Computed values

DFT (r2SCAN) gives FeSn4 [P4/mmm] an E_f of 0.14 eV per atom. vdW-DF-cx predicts that Hf₈NbTe₇Se₃₂ [C2/m] has an E_f of -0.69 eV per atom. hybrid DFT (HSE06) gives BeZnSi₂As₄ [I4̄2m] an E_f of -0.25 eV per atom. DFT (r2SCAN) gives Ti₃InC₂ [P6₃/mmc] an E_f of -0.89 eV per atom.